Simulation summary

Ba2HfO4 (I4/mmm), neutral Ba interstitial, 35-atom cell, from the pure elements by revPBE (remark: doubtful: it includes the strain energy of another functional's geometry) → formation energy 6.13 eV
Sb3GaSe4Te2 (Cm, No. 8) by r2SCAN+D4 → cell volume per atom 28.3 Å³/atom